According to transition-state theory on ωB97M-V//r2SCAN+rVV10, the reaction N-SiH2(NHtBu)* + NH3 → N-SiH2(NH2)* + tBuNH2 (co-reactant's ligand exchange; following N-H* + SiH2(NHtBu)2 → N-SiH2(NHtBu)* + tBuNH2; the grafted Si is bonded to one NH of the surface) on β-Si3N4(0001) surface with 6.0 NH2/nm² and 6.0 NH/nm² (1.50 nm² simulation cell) (remark: r2SCAN+rVV10 missed its lab check on barriers) has a common logarithm of the rate constant in s⁻¹ for the adsorbed reactant to cross the barrier at 300 °C of -1.7 and a common logarithm of the rate constant in s⁻¹ for the adsorbed reactant to cross the barrier at 400 °C of 0.2.
According to transition-state theory on rev-vdW-DF2//r2SCAN+rVV10, the reaction Si3H8(g) → Si2H5* + SiH3* (dissociative adsorption) at two neighbouring rebonded atoms at a step's foot (bare Si and bare Si) on otherwise H-covered Si(001)-2×1 with rebonded SB steps (4.73 nm² cell) (remark: r2SCAN+rVV10 missed its lab check on barriers; a barrierless path may exist) has a common logarithm of the rate constant in s⁻¹ for the adsorbed reactant to cross the barrier at 800 °C of 11.8 and a common logarithm of the rate constant in s⁻¹ for the adsorbed reactant to cross the barrier at 1000 °C of 11.9.
At the transition-state theory on HSE06-D3(BJ)//r2SCAN+rVV10 with a ωB97M-V cluster correction level, the etch step (*O)3Si(CH3) + HF(g) + HF(g) → (*O)3SiF + CH4(g) + HF(g) (HF replacing CH3, with a second HF as the proton's relay) on a-SiO2 with 4.1 Si-CH3 groups/nm² (scission of the 1.84 Å bond at the Si with starting bonds Si-O 1.61, 1.64, 1.66 Å and Si-C 1.84 Å, in-plane cell area 1.45 nm²) (remark: r2SCAN+rVV10 missed its lab check on barriers; a higher saddle may lie on the way; may include the release of crowding strain; one patch of a glass that a learned potential made; one site of one small amorphous model) shows a log10 of the rate constant in s⁻¹ for passage from the adsorbed state through the TS at 25 °C of -30.1, a log10 of the rate constant in s⁻¹ for passage from the adsorbed state through the TS at 250 °C of -12.4 and a log10 of the rate constant in s⁻¹ for passage from the adsorbed state through the TS at 600 °C of -3.1.
According to transition-state theory on ωB97M-V//r2SCAN+rVV10, the reaction O-H* + HfCl4 → O-HfCl3* + HCl (first ligand exchange) on 4H-SiC(0001), with one OH on each top Si atom (0.98 nm² simulation cell) (remark: r2SCAN+rVV10 missed its lab check on barriers; on the hexagonally stacked one of this polytype's two terraces) has a common logarithm of the rate constant in s⁻¹ for the adsorbed reactant to cross the barrier at 100 °C of 8.1, a common logarithm of the rate constant in s⁻¹ for the adsorbed reactant to cross the barrier at 200 °C of 9.0, a common logarithm of the rate constant in s⁻¹ for the adsorbed reactant to cross the barrier at 300 °C of 9.6 and a common logarithm of the rate constant in s⁻¹ for the adsorbed reactant to cross the barrier at 400 °C of 10.1.
According to transition-state theory on RPBE//r2SCAN+rVV10, the reaction PH3(g) → PH2* + H* (dissociative adsorption) at the two atoms of one dimer (bare Ge and bare Ge) on clean Si(001)-2×1, with its top layer of Ge (2.36 nm² cell) (remark: r2SCAN+rVV10 missed its lab check on barriers) has a common logarithm of the rate constant in s⁻¹ for the adsorbed reactant to cross the barrier at 800 °C of 8.6 and a common logarithm of the rate constant in s⁻¹ for the adsorbed reactant to cross the barrier at 1000 °C of 9.2.
According to transition-state theory on ωB97M-V//r2SCAN+rVV10, the reaction H* + H* → H2(g) (recombinative desorption) at two bonded surface atoms (Ga-H and As-H) on otherwise uncovered (110) surface of Al0.5Ga0.5As (1.36 nm² simulation cell) (remark: r2SCAN+rVV10 missed its lab check on barriers; a higher saddle may lie on the way; one random arrangement of the alloy) has a log10 of the rate coefficient for crossing the barrier, in s⁻¹, at 400 °C of 1.4, a log10 of the rate coefficient for crossing the barrier, in s⁻¹, at 550 °C of 3.5 and a log10 of the rate coefficient for crossing the barrier, in s⁻¹, at 700 °C of 5.0.
At the transition-state theory on rev-vdW-DF2//r2SCAN+rVV10 level, the reaction MoCl5 → MoCl4* + Cl* (dissociative adsorption) on clean (0001) surface of Ti (1.19 nm² simulation cell) (remark: r2SCAN+rVV10 missed its lab check on barriers; its electronic state is in doubt; r2SCAN+rVV10's magnetism here may be an artefact) shows a common logarithm of the rate constant in s⁻¹ for the adsorbed reactant to cross the barrier at 100 °C of 11.4, a common logarithm of the rate constant in s⁻¹ for the adsorbed reactant to cross the barrier at 200 °C of 11.6, a common logarithm of the rate constant in s⁻¹ for the adsorbed reactant to cross the barrier at 300 °C of 11.7 and a common logarithm of the rate constant in s⁻¹ for the adsorbed reactant to cross the barrier at 400 °C of 11.8.
At the transition-state theory on rev-vdW-DF2//r2SCAN+rVV10 level, the reaction C (adatom) + Ge (top layer) → C (top layer) + Ge (adatom) (an adatom's exchange into the top layer) on clean Si(001)-2×1, with its top layer of Ge (2.36 nm² cell) (remark: not checked against measurements) shows a log10 of the rate coefficient for crossing the barrier, in s⁻¹, at 400 °C of 6.4, a log10 of the rate coefficient for crossing the barrier, in s⁻¹, at 600 °C of 7.9, a log10 of the rate coefficient for crossing the barrier, in s⁻¹, at 800 °C of 8.8 and a log10 of the rate coefficient for crossing the barrier, in s⁻¹, at 1000 °C of 9.4.
According to transition-state theory on rev-vdW-DF2//r2SCAN+rVV10, the reaction Sb(CH3)3(g) → Sb(CH3)2* + CH3* (dissociative adsorption) at two bonded surface atoms (bare Ge and bare Ge) on H/Ge(110) surface, H-covered everywhere but the reaction site (1.36 nm² simulation cell) (remark: r2SCAN+rVV10 missed its lab check on barriers; a higher saddle may lie on the way) has a common logarithm of the rate constant in s⁻¹ for the adsorbed reactant to cross the barrier at 300 °C of 0.1, a common logarithm of the rate constant in s⁻¹ for the adsorbed reactant to cross the barrier at 400 °C of 2.0 and a common logarithm of the rate constant in s⁻¹ for the adsorbed reactant to cross the barrier at 500 °C of 3.3.
According to transition-state theory on rev-vdW-DF2//r2SCAN+rVV10, the reaction OMe* + H* → MeOH (ligand's removal by adsorbed hydrogen; following MeOH → OMe* + H*) on clean (111) surface of Ir (1.02 nm² simulation cell) (remark: not checked against measurements) has a log k (base 10, s⁻¹) relative to the beginning of the reaction pathway, T = 100 °C of 7.5, a log k (base 10, s⁻¹) relative to the beginning of the reaction pathway, T = 200 °C of 8.6, a log k (base 10, s⁻¹) relative to the beginning of the reaction pathway, T = 300 °C of 9.4 and a log k (base 10, s⁻¹) relative to the beginning of the reaction pathway, T = 400 °C of 9.9.
At the transition-state theory on r2SCAN+rVV10 level, the reaction Be (adatom) + Ga (top layer) → Be (top layer) + Ga (adatom) (an adatom's exchange into the top layer) on GaN(11-20) clean surface (1.14 nm² simulation cell) (remark: not checked against measurements) shows a log10 of the rate coefficient for crossing the barrier, in s⁻¹, at 700 °C of 9.2, a log10 of the rate coefficient for crossing the barrier, in s⁻¹, at 900 °C of 9.9 and a log10 of the rate coefficient for crossing the barrier, in s⁻¹, at 1100 °C of 10.3.
According to transition-state theory on RPBE//r2SCAN+rVV10, the reaction Ti(NMe2)3* → Ti(NMe2)2* + NMe2* (further dissociation; following Ti(NMe2)4 → Ti(NMe2)3* + NMe2*; the grafted Ti is bonded to three Ru of the surface) on clean (0001) surface of Ru (1.01 nm² simulation cell) (remark: not checked against measurements) has a log10 of the rate coefficient for crossing the barrier, in s⁻¹, at 100 °C of 3.7, a log10 of the rate coefficient for crossing the barrier, in s⁻¹, at 200 °C of 5.6, a log10 of the rate coefficient for crossing the barrier, in s⁻¹, at 300 °C of 6.9 and a log10 of the rate coefficient for crossing the barrier, in s⁻¹, at 400 °C of 7.8.
At the transition-state theory on RPBE//r2SCAN+rVV10 level, the reaction MoCl4* → MoCl3* + Cl* (further dissociation; following MoCl5 → MoCl4* + Cl*; the grafted Mo is bonded to four Mo of the surface) on clean (110) surface of Mo (1.12 nm² simulation cell) (remark: not checked against measurements) shows a log10 of the rate coefficient for crossing the barrier, in s⁻¹, at 100 °C of 9.6, a log10 of the rate coefficient for crossing the barrier, in s⁻¹, at 200 °C of 10.2, a log10 of the rate coefficient for crossing the barrier, in s⁻¹, at 300 °C of 10.6 and a log10 of the rate coefficient for crossing the barrier, in s⁻¹, at 400 °C of 10.9.
According to transition-state theory on rev-vdW-DF2//r2SCAN+rVV10, the reaction O-H* + Si(nPr)Cl3 → O-Si(nPr)Cl2* + HCl (first ligand exchange) on hydroxylated α-Al2O3(0001) surface (15.3 bridging OH nm⁻²) (1.37 nm² simulation cell) (remark: r2SCAN+rVV10 missed its lab check on barriers) has a common logarithm of the rate constant in s⁻¹ for the adsorbed reactant to cross the barrier at 100 °C of -3.2, a common logarithm of the rate constant in s⁻¹ for the adsorbed reactant to cross the barrier at 200 °C of -0.1, a common logarithm of the rate constant in s⁻¹ for the adsorbed reactant to cross the barrier at 300 °C of 1.9 and a common logarithm of the rate constant in s⁻¹ for the adsorbed reactant to cross the barrier at 400 °C of 3.4.